Simulation summary

Formula  Symmetry  Case  Functional  Remark  Result
excess Al atom in non-crystalline Ru46W28N26  -  initially placed in the largest voids and relaxed, averaged over sites  PBEsol on r2SCAN geometries  the same calculation in r2SCAN missed its lab check; a learned potential made the glass; other atoms move most in some hops; the glass settled further at some sites; single hops understate the barrier to diffusion  minimum single-hop barrier 1.40 eV; solution energy at the saddle point of the lowest-barrier hop, relative to bulk Al 0.72 eV
gaseous dichlorobis(cyclopentadienyl)titanium (TiCp2Cl2)  -  C atom (bonded to H, 2 C and Ti; one of 10 alike), molecule in vacuo  PBEsol ΔSCF on r2SCAN+rVV10 geometries  -  C 1s core-electron binding energy (CEBE) relative to vacuum after calibration to a single measured line 290.60 eV; C 1s binding energy shift relative to C bonded to 4 H in gas-phase CH4 -0.24 eV
surface decomposition of CH2NH* to CH2N* + H* on the Si termination of tetragonal-phase WSi2(112)  -  -  harmonic transition-state theory on RPBE//rev-vdW-DF2  -  log10(kf/s⁻¹) at 200 °C -0.5; log10(kf/s⁻¹) at 300 °C 1.8; log10(kf/s⁻¹) at 400 °C 3.4; base-10 logarithm of the per-site reverse rate constant in s⁻¹ at 300 °C and unit coverages -0.5; log10 of the probability of reaction per surface impingement from the gas at 300 °C -5.8
phi-AgIn2  I4/mcm  (001) top surface, current along [100], single crystal with fully diffuse surfaces  r2SCAN + a Boltzmann size-effect model  not checked against measurements; its bulk resistivity comes from a calculation that missed its lab check  thin-film resistivity at 295 K and 5 nm thickness 24.9 μΩ·cm; thin-film resistivity at 295 K and 10 nm thickness 18.3 μΩ·cm; thin-film resistivity at 295 K and 20 nm thickness 15.2 μΩ·cm
gaseous IrO(OH)2  -  name: dihydroxooxoiridium  ωB97M-V//ωB97X-D3(BJ)  a ground state's spin is unsure  weight of Ir-centered 5d orbitals in the relaxed anion's excess-electron orbital 44 %; weight of Ir-centered 6s orbitals in the relaxed anion's excess-electron orbital 26 %; weight of O-centered 2p orbitals in the relaxed anion's excess-electron orbital 25 %; root-mean-square radius of the excess electron's orbital at the optimized anion geometry 1.6 Å
germanium (space group Fd-3m) with a substitutional tin concentration of 1.4×10²¹ atoms/cm³ (3.12 at.%)  -  periodically repeated neutral dopants, lattice constants fixed at the undoped r2SCAN values, no SOC, L-point conduction band edge  LAK on r2SCAN geometries  the same calculation in HSE06 missed its lab check  calculated Δ(EC − EV) on doping for the host-like band edges -0.007 eV
one Ir atom on defect-free freestanding single-layer GaSe  -  -  rev-vdW-DF2 on r2SCAN+rVV10 geometries  not checked against measurements; may not be converged; a trap on the path costs more to leave; assumes that the spin changes freely; this method shows no barrier at that structure  through-plane migration barrier across the sheet from the landing site -0.24 eV
peroxide defect formed by hole self-trapping (charge state +2) in amorphous In-Ga-Zn-O (In:Ga:Zn = 2:1:2)  -  within a few Å of an O site at EV, initially d(O–Zn) = 1.98 Å and d(O–In) = 2.13, 2.14 Å  DFT-r2SCAN  a learned potential made the glass; not checked against measurements, and a related check on crystals missed; one site in one model  trap depth Ec − Et (+2/0) 0.90 eV; trap level Et − Ev (+2/0) 0.40 eV
Rh adatom (single) on Rh(111), top layer Rh_3Ni in composition  -  -  DFT-PBEsol  the same calculation in r2SCAN+rVV10 missed its lab check on metal adatoms; functionals disagree on its spin; the added element's arrangement is assumed  ΔE_ads from the free atom (negative = exothermic) -5.087 eV
In6 cluster on freestanding monolayer MoS2 with one in 16 top S atoms missing  -  lowest-energy geometry found, no chemical reaction with the support  HSE06+D3(BJ)//r2SCAN+rVV10  the same calculation in r2SCAN+rVV10 missed its lab check; a larger cell may hold a lower, longer shape; the program warned about an electronic state; the flat form isn't level  average binding energy per atom of the supported cluster, free-atom reference (positive = bound) 2.44 eV
low quartz (SiO2)  -  Al_Si–C_Si center, charge 0, spin 1/2, about C1 symmetry, nucleus: O with 2 Si at 1.61 to 1.62 Å, 2.53 Å from the atom with the most spin  DFT-HSE06  -  ¹⁷O isotropic hyperfine coupling constant -14.8 MHz; electron–nuclear dipolar coupling constant T for ¹⁷O (A∥ = A_iso + 2T) -7.96 MHz; ¹⁷O NQCC -5.02 MHz; asymmetry parameter η 0.18; site spin magnetisation (Voronoi-cell integration) 0.041 electrons; site-projected net spin of s character (PAW sphere) 0.002 electrons
reaction Al(CH3CH(CH2)CH3)2(Cp)* → Al(CH3CH(CH2)CH3)(Cp)* + CH3CH(CH2)CH3* on Al-terminated γ-TiAl(110)  -  -  r2SCAN+rVV10//rev-vdW-DF2  the same calculation in rev-vdW-DF2 missed its lab check; the saddle has no imaginary mode on a rigid slab; the slab's lower magnetic state isn't used  activation energy from the adsorbed reactant 0.01 eV; Ea,app (from the gas-phase reactant) -0.95 eV
clean m-ZrO2(-111)  -  surface O atom (bonded to 2 Zr, and to Si of the adsorbate; 0.1 Å above the adsorbate-free surface's top heavy atom) beside reacted SiH4 (split into SiH3 (on O) and H (on Zr)), adsorbed at a surface density of 0.75 × 10¹⁴ per cm²  r2SCAN on r2SCAN+rVV10 geometries  other products may be lower  atoms-in-molecules (AIM) charge on O in the ground state -1.50 e; Q_Bader of O (final state, incl. core-hole charge) -0.90 e
GaN  P63mc, #186  hexagonal wurtzite, shear plane (10-10), shear direction [-12-10], cell otherwise free to deform  DFT-r2SCAN  -  relative volume change at 1.4% shear strain 0.0 %; relative volume change at 3.5% shear strain 0.0 %; relative volume change at 7% shear strain -0.1 %; relative volume change at 10.5% shear strain -0.3 %; relative volume change at 14% shear strain -0.5 %; relative volume change at 17.5% shear strain -0.8 %
reaction Al(C2H5)(Cp)* → Al(Cp)* + C2H5* on Al/Ni-terminated NiAl(110)  -  -  r2SCAN+rVV10//rev-vdW-DF2  the same calculation in rev-vdW-DF2 missed its lab check  activation energy from the adsorbed reactant 0.23 eV
211 MAX phase Ta2AlC  -  -  DFT-r2SCAN  not checked against measurements  (ħω_p,a)² 34.6 eV²; squared Drude plasma frequency (ħω_p)² along c 6.44 eV²
[Sn(HO2)2(OH)4]2− in water  -  octahedral, singlet, ligand bound by 2 O, protonated at O ×2; ligand, in any protonation state: peroxide  B3LYP-D4/C-PCM with 12 explicit outer waters  -  dav(Sn–O_ligand) 2.157 Å; Sn–O(H) bond length (avg.) 2.064 Å; number of hydrogen bonds donated to outer-sphere water molecules 3; number of hydrogen bonds accepted from outer-sphere water molecules 9
Si(100)-(2×1), with one OH and one H on each dimer, and every OH on the same side of the row  -  reaction O-H* + MgCp2 → O-Mg(C5H5)* + CpH (first ligand exchange), 1.18 nm² cell  transition-state theory on HSE06-D3(BJ)//r2SCAN+rVV10 with a ωB97M-V cluster correction  r2SCAN+rVV10 missed its lab check on barriers; a higher saddle may lie on the way  log10 of the rate constant (s⁻¹) for reaction from the adsorbed state at 100 °C 9.0; log10 of the rate constant (s⁻¹) for reaction from the adsorbed state at 200 °C 9.8; log10 of the rate constant (s⁻¹) for reaction from the adsorbed state at 300 °C 10.4; log10 of the rate constant (s⁻¹) for reaction from the adsorbed state at 400 °C 10.8
Ca-Si co-doped wurtzite AlN with 16.7% Ca and 16.7% Si on the cation sites  -  (0001) film, -2% biaxial strain, one Al32Ca8Si8N48 SQS  DFT-PBEsol  not checked against measurements  a lattice parameter 3.124 Å; c-axis lattice constant 5.152 Å
AlN  P63mc  slip by 1/3[1-100] on (0001), in the glide set, under 2% tensile biaxial strain in the plane  LDA on r2SCAN geometries  not checked against measurements  γ_usf with in-plane atomic positions held fixed and relaxation along the plane normal 2280 mJ/m²; generalised stacking fault energy at complete slip, with relaxation restricted to the normal direction 266 mJ/m²
Pca2₁ HfO2 with 6.25% Al on cation sites and compensating vacancies on 1.56% of O sites, dopants filling adjacent cation planes perpendicular to the b axis in turn  -  no external stress, supercell composition Hf30Al2O63  DFT (LDA)  not checked against measurements  Hill bulk modulus, BH 216 GPa; shear modulus G (VRH) 106 GPa
cobalt on the Al sublattice at the Σ3 (112)[1-10] symmetric tilt grain boundary in RuAl with the CsCl structure  -  with 4.59 solute atoms per square nanometre  DFT-PBEsol  -  μ(Co solute) 1.39 μ_B
Ir  Fm-3m  slip by 1/6[11-2] on (111), under 2% tensile biaxial strain in the plane  LDA on r2SCAN geometries  not checked against measurements  γ_usf with in-plane atomic positions held fixed and relaxation along the plane normal 741 mJ/m²; generalised stacking fault energy at complete slip, with relaxation restricted to the normal direction 345 mJ/m²
β-ZrF4 (100) surface  -  ligand transfer F* + AlCl(CH3)2 → CH3* + AlFCl(CH3), which hands CH3 to a top Zr atom (originally bonded to 6 F; already with 2 CH3 in place of as many F), surface area of 1.54 nm² per cell  RPBE//r2SCAN+rVV10  not checked against measurements; the ligand ends on another atom  ΔEr from isolated reactants to desorbed products 1.30 eV; product desorption energy -0.32 eV